First-principles data

Compound	Symmetry	System	Theory	Remark	Result
SnGe5	Imm2	(010) surface, 18.5 Å film, hydrogen-capped	DFT-PBEsol	-	CBM depth below vacuum 4.0 eV
Pt3Cd	Pm-3m	(111) surface, 11.5 Å film	vdW-DF-C09	doubtful: it includes the strain energy of another functional's geometry	E_surf 1.9 J m⁻²
Mo3SeS2Te3	-	sheet	DFT (r2SCAN)	doubtful: it includes the strain energy of another functional's geometry	formation energy per atom -0.6 eV atom⁻¹
(100) lanthanum copper oxyselenide surface	P4/nmm, tetragonal	d_slab = 6.0 Å	DFT (r2SCAN)	-	CBM depth below vacuum 2.1 eV
Sn2S3Se	P3m1	As substituting for S (site 2 of 3), under +1% of biaxial strain in the (0001) plane, 1 in 12	revPBE+D3(BJ)	doubtful	net spin magnetisation per cell 0.109 μ_B; maximum spin magnetic moment on a single atom 0.021 μ_B
calcite CaCO3	R-3c	neutral Li interstitial, 40-atom cell, from the pure elements	WC	doubtful: it includes the strain energy of another functional's geometry	E_f 0.8 eV
S2Se2SnTa	Pm, monoclinic	-	rev-vdW-DF2	-	formation energy per atom -0.7 eV atom⁻¹
sodium hydroxide	Pbcm, orthorhombic	-	PBE0@PBE	-	calculated width of the largest electronic gap close to EF 6.058 eV; calculated ε(lowest unoccupied) − ε(highest occupied) 6.058 eV
NbMo2S6	Cm	sheet, 1 layer	PET-OMAD-S (machine-learned potential)	doubtful: it includes the strain energy of another functional's geometry	formation energy per atom -1.0 eV atom⁻¹
HfSe10Zr4	R-3m, rhombohedral	neutral Se vacancy (site 3 of 5), calculated in a cell of 45 atoms	GFN1-xTB (tight binding)	-	average DOS within approximately ±0.4 eV of the Fermi level 1.040 states/eV per atom
Al2C2Hf3W	P3m1, trigonal	-	DFT-PBEsol	-	formation energy per atom -0.6 eV atom⁻¹
HZO	Pc, monoclinic	neutral Hf vacancy, calculated in a cell of 24 atoms	DFT-PBEsol	doubtful: the moment doesn't fit the electron count, so bands are partly filled on this k-mesh	net spin magnetisation per cell 2.777 μ_B; maximum spin magnetic moment on a single atom 0.458 μ_B